RPBE on rescaled r2SCAN geometries predicts that an isolated 1.14 nm thick (111) slab of TaN in Fm-3m (9 atomic layers, symmetric Ta termination) (remark: not checked against measurements) has a formation energy per atom relative to the bulk compound at 0 K (chemical potential of excess atoms taken from tantalum metal) of 0.260 eV/atom and an E_excess/A_nominal at 0 K (surplus atoms vs. metallic Ta) of 2.20 J/m².